{"formula": "ZnAu6Ti2", "sg": "C2/m", "xc": "r2SCAN", "interband imaginary permittivity ε″ at 0.5 eV": 52, "interband imaginary permittivity ε″ at 0.75 eV": 38, "interband imaginary permittivity ε″ at 1 eV": 31, "interband imaginary permittivity ε″ at 1.25 eV": 25, "interband imaginary permittivity ε″ at 1.5 eV": 26, "interband imaginary permittivity ε″ at 2 eV": 21}
{"formula": "InPdHo", "sg": "P-62m", "xc": "r2SCAN", "C11 [GPa]": 139, "C12 [GPa]": 84.4, "C13 [GPa]": 83.0, "C33 [GPa]": 112, "C44 [GPa]": 46.0}